| Formula | Space group | Case | Theory | Result |
|---|---|---|---|---|
| orthorhombic SrCa2Ir | Pnma | spin-orbit: if heavy | the Boltzmann equation for a metal (on r2SCAN's electron-phonon coupling, with PBEsol's spin-orbit correction) | phonon-limited resistivity at 300 K in r2SCAN, with any correction for spin-orbit coupling 56.51 μΩ cm; phonon-limited resistivity at 300 K along the best direction 41.63 μΩ cm; ratio of the highest to the lowest resistivity by direction 2.03; mean free path of electrons at 300 K in r2SCAN, with any correction for spin-orbit coupling 7.4 nm; Drude lifetime of the electrons at 300 K in r2SCAN, with any correction for spin-orbit coupling 19.8 fs; resistivity at 300 K of a square wire 8 nm wide in r2SCAN, with any correction for spin-orbit coupling 71.7 μΩ cm |
| trigonal MgZr5Ru6 | P-3m1 | spin-orbit: if heavy | phonons alone in r2SCAN, at 300 K | phonon-limited resistivity at 300 K in r2SCAN, with any correction for spin-orbit coupling 8.03 μΩ cm; mean free path of electrons at 300 K in r2SCAN, with any correction for spin-orbit coupling 24.6 nm |
| orthorhombic W3B2 | Cmmm | spin-orbit: if heavy | the Boltzmann equation for a metal (on r2SCAN's electron-phonon coupling, with PBEsol's spin-orbit correction) | phonon-limited resistivity at 300 K in r2SCAN, with any correction for spin-orbit coupling 16.09 μΩ cm; phonon-limited resistivity at 300 K along the best direction in r2SCAN, with any correction for spin-orbit coupling 15.18 μΩ cm; ratio of the highest to the lowest resistivity by direction in r2SCAN, with any correction for spin-orbit coupling 1.17; mean free path of electrons at 300 K in r2SCAN, with any correction for spin-orbit coupling 5.6 nm; Drude lifetime of the electrons at 300 K 7.03 fs; resistivity at 300 K of a square wire 8 nm wide in r2SCAN, with any correction for spin-orbit coupling 25.1 μΩ cm |
| orthorhombic Hf3C2N | Immm | spin-orbit: if heavy | the Boltzmann equation for a metal (on r2SCAN's electron-phonon coupling, with PBEsol's spin-orbit correction) | phonon-limited resistivity at 300 K in r2SCAN, with any correction for spin-orbit coupling 11.53 μΩ cm; phonon-limited resistivity at 300 K along the best direction in r2SCAN, with any correction for spin-orbit coupling 10.63 μΩ cm; ratio of the highest to the lowest resistivity by direction in r2SCAN, with any correction for spin-orbit coupling 1.17; mean free path of electrons at 300 K in r2SCAN, with any correction for spin-orbit coupling 12.4 nm; Drude lifetime of the electrons at 300 K in r2SCAN, with any correction for spin-orbit coupling 12.6 fs; resistivity at 300 K of a square wire 8 nm wide in r2SCAN, with any correction for spin-orbit coupling 18.6 μΩ cm |
| orthorhombic ScRuP | Pnma | spin-orbit: if heavy | phonons alone in r2SCAN, at 300 K | phonon-limited resistivity at 300 K in r2SCAN, with any correction for spin-orbit coupling 62.04 μΩ cm; mean free path of electrons at 300 K 4.98 nm |
| rhombohedral ZrNb2C2 | R-3m | spin-orbit: if heavy | phonons alone in r2SCAN, at 300 K | phonon-limited resistivity at 300 K in r2SCAN, with any correction for spin-orbit coupling 18.14 μΩ cm; mean free path of electrons at 300 K in r2SCAN, with any correction for spin-orbit coupling 12.9 nm |
| monoclinic Y4HfN5 | C2/m | spin-orbit: if heavy | the Boltzmann equation for a metal (on r2SCAN's electron-phonon coupling, with PBEsol's spin-orbit correction) | phonon-limited resistivity at 300 K in r2SCAN, with any correction for spin-orbit coupling 17.67 μΩ cm; phonon-limited resistivity at 300 K along the best direction 15.97 μΩ cm; ratio of the highest to the lowest resistivity by direction 1.26; mean free path of electrons at 300 K in r2SCAN, with any correction for spin-orbit coupling 13.9 nm; Drude lifetime of the electrons at 300 K in r2SCAN, with any correction for spin-orbit coupling 15.9 fs; resistivity at 300 K of a square wire 8 nm wide in r2SCAN, with any correction for spin-orbit coupling 41.9 μΩ cm |
| monoclinic Ti3Ta2C4 | C2/m | spin-orbit: if heavy | the Boltzmann equation for a metal (on r2SCAN's electron-phonon coupling, with PBEsol's spin-orbit correction) | phonon-limited resistivity at 300 K in r2SCAN, with any correction for spin-orbit coupling 28.27 μΩ cm; phonon-limited resistivity at 300 K along the best direction in r2SCAN, with any correction for spin-orbit coupling 26.04 μΩ cm; ratio of the highest to the lowest resistivity by direction in r2SCAN, with any correction for spin-orbit coupling 1.17; mean free path of electrons at 300 K in r2SCAN, with any correction for spin-orbit coupling 9.5 nm; Drude lifetime of the electrons at 300 K in r2SCAN, with any correction for spin-orbit coupling 20.8 fs; resistivity at 300 K of a square wire 8 nm wide in r2SCAN, with any correction for spin-orbit coupling 53.2 μΩ cm |
| Pr3NiGa | Pmc21 | spin-orbit: if heavy | phonons alone in r2SCAN, at 300 K | phonon-limited resistivity at 300 K in r2SCAN, with any correction for spin-orbit coupling 204.79 μΩ cm; mean free path of electrons at 300 K in r2SCAN, with any correction for spin-orbit coupling 1.1 nm |
| rhombohedral Sc4Bi3Se | R-3m | spin-orbit: if heavy | the Boltzmann equation for a metal (on r2SCAN's electron-phonon coupling, with PBEsol's spin-orbit correction) | phonon-limited resistivity at 300 K in r2SCAN, with any correction for spin-orbit coupling 63.23 μΩ cm; phonon-limited resistivity at 300 K along the best direction 50.14 μΩ cm; ratio of the highest to the lowest resistivity by direction 2.64; mean free path of electrons at 300 K in r2SCAN, with any correction for spin-orbit coupling 5.4 nm; Drude lifetime of the electrons at 300 K in r2SCAN, with any correction for spin-orbit coupling 11.6 fs; resistivity at 300 K of a square wire 8 nm wide in r2SCAN, with any correction for spin-orbit coupling 77.1 μΩ cm |
| orthorhombic CaPtZn2 | Cmcm | spin-orbit: if heavy | the Boltzmann equation for a metal (on r2SCAN's electron-phonon coupling, with PBEsol's spin-orbit correction) | phonon-limited resistivity at 300 K in r2SCAN, with any correction for spin-orbit coupling 39.60 μΩ cm; phonon-limited resistivity at 300 K along the best direction in r2SCAN, with any correction for spin-orbit coupling 27.47 μΩ cm; ratio of the highest to the lowest resistivity by direction in r2SCAN, with any correction for spin-orbit coupling 3.28; mean free path of electrons at 300 K in r2SCAN, with any correction for spin-orbit coupling 4.8 nm; Drude lifetime of the electrons at 300 K 6.63 fs; resistivity at 300 K of a square wire 8 nm wide in r2SCAN, with any correction for spin-orbit coupling 39.7 μΩ cm |
| orthorhombic ScMg2Zn | Pmma | spin-orbit: if heavy | phonons alone in r2SCAN, at 300 K | phonon-limited resistivity at 300 K in r2SCAN, with any correction for spin-orbit coupling 28.28 μΩ cm; mean free path of electrons at 300 K in r2SCAN, with any correction for spin-orbit coupling 5.9 nm |
| orthorhombic NiIrP | Pnma | spin-orbit: if heavy | the Boltzmann equation for a metal (on r2SCAN's electron-phonon coupling, with PBEsol's spin-orbit correction) | phonon-limited resistivity at 300 K in r2SCAN, with any correction for spin-orbit coupling 47.07 μΩ cm; phonon-limited resistivity at 300 K along the best direction in r2SCAN, with any correction for spin-orbit coupling 40.02 μΩ cm; ratio of the highest to the lowest resistivity by direction in r2SCAN, with any correction for spin-orbit coupling 1.73; mean free path of electrons at 300 K in r2SCAN, with any correction for spin-orbit coupling 5.9 nm; Drude lifetime of the electrons at 300 K 14.7 fs; resistivity at 300 K of a square wire 8 nm wide in r2SCAN, with any correction for spin-orbit coupling 63.0 μΩ cm |
| Y3Zr2Sb3 | P4/mmm | spin-orbit: if heavy | the Boltzmann equation for a metal (on r2SCAN's electron-phonon coupling, with PBEsol's spin-orbit correction) | phonon-limited resistivity at 300 K in r2SCAN, with any correction for spin-orbit coupling 44.49 μΩ cm; phonon-limited resistivity at 300 K along the best direction 33.00 μΩ cm; ratio of the highest to the lowest resistivity by direction 4.45; mean free path of electrons at 300 K in r2SCAN, with any correction for spin-orbit coupling 6.1 nm; Drude lifetime of the electrons at 300 K in r2SCAN, with any correction for spin-orbit coupling 12.7 fs; resistivity at 300 K of a square wire 8 nm wide in r2SCAN, with any correction for spin-orbit coupling 53.1 μΩ cm |
| ZrSiPo | P4/nmm | spin-orbit: if heavy | the Boltzmann equation for a metal (on r2SCAN's electron-phonon coupling, with PBEsol's spin-orbit correction) | phonon-limited resistivity at 300 K in r2SCAN, with any correction for spin-orbit coupling 34.98 μΩ cm; phonon-limited resistivity at 300 K along the best direction 24.44 μΩ cm; ratio of the highest to the lowest resistivity by direction 10.37; mean free path of electrons at 300 K in r2SCAN, with any correction for spin-orbit coupling 8.3 nm; Drude lifetime of the electrons at 300 K in r2SCAN, with any correction for spin-orbit coupling 14.1 fs; resistivity at 300 K of a square wire 8 nm wide in r2SCAN, with any correction for spin-orbit coupling 44.3 μΩ cm |
| ScNb2C3 | P-3m1 | spin-orbit: if heavy | phonons alone in r2SCAN, at 300 K | phonon-limited resistivity at 300 K in r2SCAN, with any correction for spin-orbit coupling 35.95 μΩ cm; mean free path of electrons at 300 K in r2SCAN, with any correction for spin-orbit coupling 4.0 nm |
| tetragonal Sc4TiN5 | I4/m | spin-orbit: if heavy | phonons alone in r2SCAN, at 300 K | phonon-limited resistivity at 300 K in r2SCAN, with any correction for spin-orbit coupling 21.19 μΩ cm; mean free path of electrons at 300 K in r2SCAN, with any correction for spin-orbit coupling 10.1 nm |
| rhombohedral Sc4TaRu5 | R-3m | spin-orbit: if heavy | the Boltzmann equation for a metal (on r2SCAN's electron-phonon coupling, with PBEsol's spin-orbit correction) | phonon-limited resistivity at 300 K in r2SCAN, with any correction for spin-orbit coupling 7.60 μΩ cm; phonon-limited resistivity at 300 K along the best direction 7.57 μΩ cm; ratio of the highest to the lowest resistivity by direction 1.01; mean free path of electrons at 300 K in r2SCAN, with any correction for spin-orbit coupling 15.3 nm; Drude lifetime of the electrons at 300 K in r2SCAN, with any correction for spin-orbit coupling 20.7 fs; resistivity at 300 K of a square wire 8 nm wide in r2SCAN, with any correction for spin-orbit coupling 20.5 μΩ cm |
| monoclinic Ti5O2 | C2/m | spin-orbit: if heavy | phonons alone in r2SCAN, at 300 K | phonon-limited resistivity at 300 K in r2SCAN, with any correction for spin-orbit coupling 62.77 μΩ cm; mean free path of electrons at 300 K in r2SCAN, with any correction for spin-orbit coupling 3.5 nm |
| cubic ordered Hf0.25Zr0.75N | Pm-3m | spin-orbit: if heavy | the Boltzmann equation for a metal (on r2SCAN's electron-phonon coupling, with PBEsol's spin-orbit correction) | phonon-limited resistivity at 300 K in r2SCAN, with any correction for spin-orbit coupling 14.91 μΩ cm; phonon-limited resistivity at 300 K along the best direction in r2SCAN, with any correction for spin-orbit coupling 14.91 μΩ cm; ratio of the highest to the lowest resistivity by direction in r2SCAN, with any correction for spin-orbit coupling 1.00; mean free path of electrons at 300 K in r2SCAN, with any correction for spin-orbit coupling 4.7 nm; Drude lifetime of the electrons at 300 K in r2SCAN, with any correction for spin-orbit coupling 4.2 fs; resistivity at 300 K of a square wire 8 nm wide in r2SCAN, with any correction for spin-orbit coupling 21.3 μΩ cm |
| Sc3TaRu4 | Im-3m | spin-orbit: if heavy | the Boltzmann equation for a metal (on r2SCAN's electron-phonon coupling, with PBEsol's spin-orbit correction) | phonon-limited resistivity at 300 K in r2SCAN, with any correction for spin-orbit coupling 4.22 μΩ cm; phonon-limited resistivity at 300 K along the best direction 4.22 μΩ cm; ratio of the highest to the lowest resistivity by direction 1.00; mean free path of electrons at 300 K in r2SCAN, with any correction for spin-orbit coupling 27.0 nm; Drude lifetime of the electrons at 300 K in r2SCAN, with any correction for spin-orbit coupling 31.2 fs; resistivity at 300 K of a square wire 8 nm wide in r2SCAN, with any correction for spin-orbit coupling 15.6 μΩ cm |
| orthorhombic Ca3AlGe3 | Imm2 | spin-orbit: if heavy | phonons alone in r2SCAN, at 300 K | phonon-limited resistivity at 300 K in r2SCAN, with any correction for spin-orbit coupling 87.75 μΩ cm; mean free path of electrons at 300 K in r2SCAN, with any correction for spin-orbit coupling 3.6 nm |
| orthorhombic PtGe | - | spin-orbit: if heavy | the Boltzmann equation for a metal (on r2SCAN's electron-phonon coupling, with PBEsol's spin-orbit correction) | phonon-limited resistivity at 300 K in r2SCAN, with any correction for spin-orbit coupling 27.57 μΩ cm; phonon-limited resistivity at 300 K along the best direction 23.33 μΩ cm; ratio of the highest to the lowest resistivity by direction 1.35; mean free path of electrons at 300 K in r2SCAN, with any correction for spin-orbit coupling 7.5 nm; Drude lifetime of the electrons at 300 K in r2SCAN, with any correction for spin-orbit coupling 9.8 fs; resistivity at 300 K of a square wire 8 nm wide in r2SCAN, with any correction for spin-orbit coupling 42.7 μΩ cm |
| orthorhombic La3NiGa | Pmc2_1 | spin-orbit: if heavy | phonons alone in r2SCAN, at 300 K | phonon-limited resistivity at 300 K in r2SCAN, with any correction for spin-orbit coupling 286.73 μΩ cm; mean free path of electrons at 300 K in r2SCAN, with any correction for spin-orbit coupling 0.9 nm |
| rhombohedral Pt3Ag4 | R-3m | spin-orbit: if heavy | the Boltzmann equation for a metal (on r2SCAN's electron-phonon coupling, with PBEsol's spin-orbit correction) | phonon-limited resistivity at 300 K in r2SCAN, with any correction for spin-orbit coupling 5.50 μΩ cm; phonon-limited resistivity at 300 K along the best direction 4.52 μΩ cm; ratio of the highest to the lowest resistivity by direction 2.15; mean free path of electrons at 300 K in r2SCAN, with any correction for spin-orbit coupling 22.1 nm; Drude lifetime of the electrons at 300 K in r2SCAN, with any correction for spin-orbit coupling 23.2 fs; resistivity at 300 K of a square wire 8 nm wide in r2SCAN, with any correction for spin-orbit coupling 10.2 μΩ cm |
| orthorhombic Ti3Cu4Ga4 | Immm | spin-orbit: if heavy | phonons alone in r2SCAN, at 300 K | phonon-limited resistivity at 300 K in r2SCAN, with any correction for spin-orbit coupling 37.31 μΩ cm; mean free path of electrons at 300 K in r2SCAN, with any correction for spin-orbit coupling 6.8 nm |
| rhombohedral TiNb3C4 | R-3m | spin-orbit: if heavy | phonons alone in r2SCAN, at 300 K | phonon-limited resistivity at 300 K in r2SCAN, with any correction for spin-orbit coupling 25.76 μΩ cm; mean free path of electrons at 300 K in r2SCAN, with any correction for spin-orbit coupling 3.7 nm |
| ZrNb2C3 | P-3m1 | spin-orbit: if heavy | phonons alone in r2SCAN, at 300 K | phonon-limited resistivity at 300 K in r2SCAN, with any correction for spin-orbit coupling 28.53 μΩ cm; mean free path of electrons at 300 K in r2SCAN, with any correction for spin-orbit coupling 4.3 nm |
| cubic LiTiPd6 | Fm-3m | spin-orbit: if heavy | phonons alone in r2SCAN, at 300 K | phonon-limited resistivity at 300 K in r2SCAN, with any correction for spin-orbit coupling 22.41 μΩ cm; mean free path of electrons at 300 K in r2SCAN, with any correction for spin-orbit coupling 6.3 nm |
| trigonal Sc2TaC2 | P-3m1 | spin-orbit: if heavy | the Boltzmann equation for a metal (on r2SCAN's electron-phonon coupling, with PBEsol's spin-orbit correction) | phonon-limited resistivity at 300 K in r2SCAN, with any correction for spin-orbit coupling 16.96 μΩ cm; phonon-limited resistivity at 300 K along the best direction 12.28 μΩ cm; ratio of the highest to the lowest resistivity by direction 5.80; mean free path of electrons at 300 K in r2SCAN, with any correction for spin-orbit coupling 10.8 nm; Drude lifetime of the electrons at 300 K in r2SCAN, with any correction for spin-orbit coupling 18.1 fs; resistivity at 300 K of a square wire 8 nm wide in r2SCAN, with any correction for spin-orbit coupling 24.5 μΩ cm |
| CaNi3Zn2 | Cmmm | spin-orbit: if heavy | phonons alone in r2SCAN, at 300 K | phonon-limited resistivity at 300 K in r2SCAN, with any correction for spin-orbit coupling 13.28 μΩ cm; mean free path of electrons at 300 K in r2SCAN, with any correction for spin-orbit coupling 13.5 nm |
| cubic Sc3HfN4 | Pm-3m | spin-orbit: if heavy | the Boltzmann equation for a metal (on r2SCAN's electron-phonon coupling, with PBEsol's spin-orbit correction) | phonon-limited resistivity at 300 K in r2SCAN, with any correction for spin-orbit coupling 11.31 μΩ cm; phonon-limited resistivity at 300 K along the best direction in r2SCAN, with any correction for spin-orbit coupling 11.31 μΩ cm; ratio of the highest to the lowest resistivity by direction in r2SCAN, with any correction for spin-orbit coupling 1.00; mean free path of electrons at 300 K in r2SCAN, with any correction for spin-orbit coupling 16.4 nm; Drude lifetime of the electrons at 300 K in r2SCAN, with any correction for spin-orbit coupling 16.9 fs; resistivity at 300 K of a square wire 8 nm wide in r2SCAN, with any correction for spin-orbit coupling 25.4 μΩ cm |